Computed values

Q: What does r²SCAN give for a HoOsRe3Sc(11-23) slab (P6_3mc)?
A: The surface energy is 2.69 J/m2.

Task: estimate the r²SCAN result for the (01-1) surface of KNaCuSi4O10 (P-1).
Answer: surface energy 0.53 J/m2

Task: estimate the r2SCAN+rVV10 result for an ordered CuGa0.75Al0.25Te2(11-1) slab (C2).
Answer: surface energy 0.56 J/m2

Q: What does r2SCAN+rVV10 give for a Ba4GeTe2(001) slab (I-42d)?
A: The surface energy is 0.60 J/m2.